Computed values

PW91 gives the (11-20) facet of Ti2Hf in P-6m2 (9.3 Å film) (remark: doubtful: it includes the strain energy of another functional's geometry) an E_surf of 2.0 J/m2.
rigid-ion Morse (force field) gives the (010) facet of GeSiO4 in P21/c (8.7 Å film) an E_surf of 1.9 J/m2.
GGA-PBE predicts that the (001) surface of Ni2GeSi in P21/m (5.8 Å film) has an E_surf of 1.3 J/m2.
PET-MAD-S 1.6 (machine-learned potential) gives the (11-20) facet of AgLiCl2 in R-3m (5.6 Å film) an E_surf of 0.4 J/m2.